Computed values

Al<sub>2</sub>SeS<sub>2</sub> (space group I4<sub>1</sub>md, tetragonal) by DFT-r2SCAN -> volumetric mass density 2.66 g/cm^3, energy relative to competing phases -2 meV per atom, E<sub>coh</sub> 4.29 eV per atom
MgSi2 (space group P4332) by Meep, on r2SCAN -> wire-grid PER at 193 nm 10.1 dB, transmission of the wire grid at 193 nm 30 %
Pt<sub>7</sub>YSb<sub>2</sub> (space group I4/mmm, tetragonal) by Eliashberg theory (on r2SCAN's linear response, with PBEsol's spin-orbit correction) -> r2SCAN electronic specific heat coefficient γ, including any spin-orbit correction 7.96 mJ/(mol K²), anisotropic Eliashberg T<sub>c</sub> (r2SCAN, with any spin-orbit correction) 0.0 K, electron-phonon coupling strength from r²SCAN with any correction for spin-orbit interaction 0.20, T<sub>c</sub> (iso. Eliashberg, r2SCAN, incl. any SOC correction) 0.0 K, electron–phonon coupling constant times mean square phonon energy 33.8 meV², logarithmic average phonon frequency ω<sub>log</sub> in r2SCAN, including any spin-orbit correction 10.3 meV
Ti<sub>6</sub>Si<sub>2</sub>B (space group P-62m, hexagonal) by phonons alone in r2SCAN, at 300 K -> electron mean free path λ (300 K) 6.6 nm, ρ<sub>ph</sub>(300 K) 27.88 μΩ-cm
Ga<sub>2</sub>CuAsS<sub>2</sub> (space group I-4m2, tetragonal) by r2SCAN, of the electrons alone, at long wavelengths -> linear birefringence 0.008, refraction index 3.068
TiGeO3 (space group R-3) by AMSET without the carriers' screening of phonons (r2SCAN's bands fitted to HSE06's, with spin-orbit coupling) -> relative contribution of polar optical phonons to hole scattering in the pure crystal at 900 K 98 %, ratio of the maximum p-type power factor along the best axis to the worst-axis power factor at the same carrier concentration (AMSET, 900 K) 1.8, p-type PF_max (AMSET, best axis, 900 K) 3.5 μW/(cm K²), p-type conductivity at p = 10¹⁹ cm⁻³ and 900 K (AMSET) 13 S/cm, μ<sub>p</sub> from AMSET at 900 K and 10¹⁹ holes/cm³ 8 cm²/(V s)
Bi<sub>2</sub>NiHf<sub>6</sub> (space group P-62m, hexagonal) by Eliashberg theory (on r2SCAN's linear response, with PBEsol's spin-orbit correction) -> r2SCAN electronic specific heat coefficient γ, including any spin-orbit correction 17.07 mJ/(mol K²), anisotropic Eliashberg T<sub>c</sub> (r2SCAN, with any spin-orbit correction) 0.2 K, λ<sub>ep</sub> 0.38, T<sub>c</sub> (isotropic Migdal–Eliashberg) 0.1 K, London magnetic penetration depth of the defect-free crystal (r2SCAN plus any SOC correction) 72 nm, superconducting coherence length in the clean limit 2532.5 nm
ordered AlAs<sub>0.5</sub>P<sub>0.5</sub> (space group P-4m2, tetragonal) by DFT-r2SCAN -> BTE-calculated LTC along the a axis at 300 K using r2SCAN 69.47 W/mK, b-axis lattice thermal conductivity at 300 K from the Boltzmann transport equation with r2SCAN 69.47 W/mK, r2SCAN BTE lattice thermal conductivity along c at 300 K 54.16 W/mK, phonon MFP at 50% of cumulative κ<sub>L</sub> at 300 K from the Boltzmann transport equation with r2SCAN 437.3 nm, Tr(κ<sub>L</sub>)/3 of the isotopically pure material at 300 K (BTE, r2SCAN functional) 64.36 W/mK, Γ<sub>4ph</sub>/Γ<sub>total</sub> of heat-carrying phonons at 300 K (r2SCAN, BTE) 7.6 %